Calculated properties

We ran PW6B95-D3(BJ)//ωB97X-D3(BJ) on the gas-phase protolysis MoCl4 + N2H4 → Mo(NH2NH)Cl3 + HCl (remark: the same calculation in ωB97M-V missed its lab check on activation energies; the saddle lies below the separated products) and found that its activation enthalpy ΔH‡ at 298 K for the triplet pathway from isolated reactants is -20.3 kJ mol⁻¹.
When the gas-phase ligand exchange MoH2Cp2 + BCl3 → MoHCp2Cl + BHCl2 is calculated with ωB97M-V//ωB97X-D3(BJ) (remark: not checked against measurements), the 298 K activation enthalpy for the singlet channel measured from the separated-reactant asymptote is 35.4 kJ mol⁻¹.
When the gas-phase reaction MoF6 + cyclo[NHSiH2NHSiH2] → Mo(cyclo[NSiH2NHSiH2])F5 + HF (second reactant: a molecular model of a silazane ring of two Si; surface modeled: silicon nitride) is calculated with ωB97M-V//ωB97X-D3(BJ) (remark: not checked against measurements; a structure keeps a stray imaginary mode), the 298 K activation enthalpy for the singlet channel measured from the separated-reactant asymptote is 57.7 kJ mol⁻¹.
We ran PW6B95-D3(BJ)//ωB97X-D3(BJ) on the gas-phase oxidative addition of CH3CH2I to RhCl(CO) to form Rh(C2H5)ClI(CO) (remark: the same calculation in ωB97M-V missed its lab check on activation energies; backside and radical paths weren't searched) and found that its 298 K activation enthalpy for the singlet channel measured from the separated-reactant asymptote is -43.4 kJ mol⁻¹.
When the gas-phase silylation SiH(N(CH3)2)3 + SiH4 → CH3N(CH3)Si(N(CH3)2)(SiH3)N(CH3)CH3 + H2 is calculated with ωB97M-V//ωB97X-D3(BJ) (remark: not checked against measurements), the 298 K activation enthalpy for the singlet channel measured from the separated-reactant asymptote is 283.4 kJ mol⁻¹.
When the gas-phase reaction HfI4 + H2O → HfI3(OH) + HI is calculated with CCSD(T)//PBE0-D3(BJ) (remark: not checked against measurements; the barrier from the reactants' complex may be much higher), the ΔH^‡ at 298 K for one step, referenced to isolated reactants is 23.1 kJ mol⁻¹.
When the gas-phase reaction WCl6 + SiH4 → WHCl5 + SiH3Cl is calculated with r²SCAN-D4//ωB97M-V (remark: not checked against measurements), the ΔH^‡ at 298 K for one step, referenced to isolated reactants is 107.4 kJ mol⁻¹.
When the gas-phase reaction SiH3OCH(CH3)2 → CH3C(CH3)O + SiH4 is calculated with ωB97M(2)//PBE0-D3(BJ) (remark: the same calculation in ωB97M-V missed its lab check on main-group barriers), the activation enthalpy of an individual reaction step at 298 K is 283.1 kJ mol⁻¹.
When the gas-phase reaction GaEtCl2 → GaHCl2 + C2H4 is calculated with ωB97M(2)//PBE0-D3(BJ) (remark: the same calculation in ωB97M-V missed its lab check), the single-step barrier height in enthalpy at 298 K is 199.3 kJ mol⁻¹.
We ran CCSD(T)//PBE0-D3(BJ) on the gas-phase reaction Al(OtBu)3 + H2O → Al(OH)(OtBu)2 + tBuOH (remark: not checked against measurements; the saddle lies below the separated products; the reactants first form a complex; the barrier from the reactants' complex may be much higher) and found that its ΔH^‡ at 298 K for one step, referenced to isolated reactants is -59.5 kJ mol⁻¹.
When the gas-phase ligand-exchange reaction VOCl3 + Si2H6 → VH(O)Cl2 + SiH3SiH2Cl is calculated with PBE0-D3(BJ)//ωB97X-D3(BJ) (remark: not checked against measurements), the 298 K activation enthalpy for the singlet channel measured from the separated-reactant asymptote is 86.2 kJ mol⁻¹.
We ran CCSD(T)//PBE0-D3(BJ) on the gas-phase reaction Ga(OtBu)3 → Ga(OH)(OtBu)2 + Me2C=CH2 (remark: not checked against measurements) and found that its single-step barrier height in enthalpy at 298 K is 249.7 kJ mol⁻¹.
When the gas-phase ligand-exchange reaction ZnCl2 + Si2H6 → ZnHCl + SiH3SiH2Cl is calculated with ωB97M-V//ωB97X-D3(BJ) (remark: not checked against measurements), the 298 K activation enthalpy for the singlet channel measured from the separated-reactant asymptote is 90.9 kJ mol⁻¹.
When the gas-phase protolysis SiCl(CH3)3 + HCl → SiCl2(CH3)2 + CH4 is calculated with PW6B95-D3(BJ)//ωB97X-D3(BJ) (remark: the same calculation in ωB97M-V missed its lab check on activation energies), the 298 K activation enthalpy for the singlet channel measured from the separated-reactant asymptote is 144.1 kJ mol⁻¹.
When the gas-phase reaction H2O + Si(CH3)(OSiH3)3 → CH4 + Si(OH)(OSiH3)3 (second reactant: a molecular model of a methyl; surface modeled: a low-k organosilicate) is calculated with ωB97M-V//ωB97X-D3(BJ) (remark: not checked against measurements), the 298 K activation enthalpy for the singlet channel measured from the separated-reactant asymptote is 169.2 kJ mol⁻¹.
We ran ωB97M-V//ωB97X-D3(BJ) on the gas-phase reaction Si(OCH3)3(CH2CH2CH3) + C6H5OH → Si(OCH3)2(OC6H5)(CH2CH2CH3) + CH3OH (second reactant: a molecular model of a phenolic hydroxyl; surface modeled: an oxidised carbon mask, or a resist) (remark: not checked against measurements) and found that its 298 K activation enthalpy for the singlet channel measured from the separated-reactant asymptote is 83.2 kJ mol⁻¹.
When the gas-phase reaction Ti(OMe)3(OEt) → TiH(OMe)3 + MeCHO is calculated with ωB97M-V//PBE0-D3(BJ) (remark: not checked against measurements; the saddle lies below the separated products), the single-step barrier height in enthalpy at 298 K is 198.2 kJ mol⁻¹, the Gibbs free energy of activation at 298 K and 1 bar (one step) is 203 kJ mol⁻¹, the Gibbs free energy of activation at 500 K and 1 bar (one step) is 203 kJ mol⁻¹ and the Gibbs free energy of activation at 700 K and 1 bar (one step) is 202 kJ mol⁻¹.
When the gas-phase reaction Sc(OMe)3 → ScH(OMe)2 + HCHO is calculated with ωB97M(2)//PBE0-D3(BJ) (remark: not checked against measurements; the saddle lies below the separated products), the single-step barrier height in enthalpy at 298 K is 182.2 kJ mol⁻¹.
We ran ωB97M-V//ωB97X-D3(BJ) on the gas-phase reaction CH3CH2SH + SiF(OSiH3)3 → HF + Si(OSiH3)3(SCH2CH3) (second reactant: a molecular model of a fluoride; surface modeled: silica) (remark: not checked against measurements) and found that its 298 K activation enthalpy for the singlet channel measured from the separated-reactant asymptote is 154.4 kJ mol⁻¹.
When the gas-phase reaction Ga(OtBu) → Ga(OH) + Me2C=CH2 is calculated with ωB97M-V//PBE0-D3(BJ) (remark: not checked against measurements), the single-step barrier height in enthalpy at 298 K is 256.1 kJ mol⁻¹, the Gibbs free energy of activation at 298 K and 1 bar (one step) is 255 kJ mol⁻¹, the Gibbs free energy of activation at 500 K and 1 bar (one step) is 255 kJ mol⁻¹ and the Gibbs free energy of activation at 700 K and 1 bar (one step) is 254 kJ mol⁻¹.
We ran r²SCAN-D4//PBE0-D3(BJ) on the gas-phase reaction Zr(OMe)4 → ZrH(OMe)3 + HCHO (remark: not checked against measurements; the saddle lies below the separated products) and found that its single-step barrier height in enthalpy at 298 K is 232.8 kJ mol⁻¹.
We ran PW6B95-D3(BJ)//ωB97X-D3(BJ) on the addition MoO2I2(g) + N2H4(g) → MoO(NH2NH)(OH)I2(g) (remark: not checked against measurements) and found that its 298 K activation enthalpy for the singlet channel measured from the separated-reactant asymptote is 49.1 kJ mol⁻¹.
When the gas-phase reaction HfCl4 + Si(NH2)4 → Hf(NH2)Cl3 + SiCl(NH2)3 (second reactant: a molecular model of an amino group; surface modeled: silicon nitride) is calculated with r²SCAN-D4//ωB97X-D3(BJ) (remark: not checked against measurements; the saddle lies below the separated products; another of the model's groups binds in the highest saddle, which may lie too low), the 298 K activation enthalpy for the singlet channel measured from the separated-reactant asymptote is -19.4 kJ mol⁻¹.
When the gas-phase reaction Zr(MeCp)2Me(OMe) + NH3 → Zr(MeCp)2Me(NH2) + MeOH is calculated with CCSD(T)//ωB97M-V (remark: not checked against measurements; the saddle lies below the separated products; the barrier from the reactants' complex may be much higher), the ΔH^‡ at 298 K for one step, referenced to isolated reactants is 60.5 kJ mol⁻¹.
We ran PBE0-D3(BJ) on the gas-phase reaction Ta(CH3O)5 → Ta(CH3O)3(HCHO) + CH3OH (remark: the same calculation in ωB97M-V missed its lab check on main-group barriers; the saddle lies below the separated products) and found that its activation enthalpy of an individual reaction step at 298 K is 180.0 kJ mol⁻¹ and its one-step entropy of activation (298 K, 1 bar) is -24 J/(mol K).
We ran ωB97M-V//PBE0-D3(BJ) on the gas-phase reaction B(OiPr)3 → B(OH)(OiPr)2 + propene (remark: not checked against measurements) and found that its single-step barrier height in enthalpy at 298 K is 259.8 kJ mol⁻¹, its Gibbs free energy of activation at 298 K and 1 bar (one step) is 256 kJ mol⁻¹, its Gibbs free energy of activation at 500 K and 1 bar (one step) is 253 kJ mol⁻¹ and its Gibbs free energy of activation at 700 K and 1 bar (one step) is 250 kJ mol⁻¹.
When the gas-phase reaction TiCl4 + H2 → TiHCl3 + HCl is calculated with PBE0-D3(BJ) (remark: not checked against measurements; the saddle lies below the separated products), the ΔH^‡ at 298 K for one step, referenced to isolated reactants is 162.6 kJ mol⁻¹ and the activation entropy at 298 K and 1 bar for a single step, relative to separated reactants is -95 J/(mol K).
When the gas-phase reaction Al(OMe)3 + H2O → Al(OH)(OMe)2 + MeOH is calculated with CCSD(T)//PBE0-D3(BJ) (remark: not checked against measurements; the saddle lies below the separated products; the reactants first form a complex; the barrier from the reactants' complex may be much higher), the ΔH^‡ at 298 K for one step, referenced to isolated reactants is -56.0 kJ mol⁻¹.
When the gas-phase reaction Al(CH3CH2CH2CH2)(CH3)2 → Al(C2H5)(CH3)2 + C2H4 is calculated with ωB97M-V//PBE0-D3(BJ) (remark: this method missed its lab check on main-group barriers), the activation enthalpy of an individual reaction step at 298 K is 166.3 kJ mol⁻¹.
We ran PBE0-D3(BJ)//ωB97X-D3(BJ) on the gas-phase reaction SiCl3(CH2CH2CH3) + cyclo[OSiH2OSiH2OSiH2OSiH2] → SiCl2(CH2CH2CH3)(OSiH2OSiH2OSiH2OSiH2Cl) (second reactant: a molecular model of a siloxane ring of four Si; surface modeled: silica) (remark: not checked against measurements; part of the path wasn't followed, so the barrier may be higher) and found that its 298 K activation enthalpy for the singlet channel measured from the separated-reactant asymptote is 99.9 kJ mol⁻¹.
When the gas-phase reaction Hacac → CH3C(O)CHCCH2 + H2O (Hacac: acetylacetone (enol)) is calculated with r²SCAN+rVV10//PBE0-D3(BJ) (remark: the same calculation in ωB97M-V missed its lab check on main-group barriers), the activation enthalpy of an individual reaction step at 298 K is 367.7 kJ mol⁻¹.
When the gas-phase reaction Mo(CO)5 + Si(NH2)4 → MoH(NHSi(NH2)3)(CO)5 (second reactant: a molecular model of an amino group; surface modeled: silicon nitride) is calculated with PBE0-D3(BJ)//ωB97X-D3(BJ) (remark: not checked against measurements), the 298 K activation enthalpy for the singlet channel measured from the separated-reactant asymptote is 96.6 kJ mol⁻¹.